Au5Ag4Sn intermetallic (P3m1, no. 156) | HISS | calculated energy band gap: 0.00 eV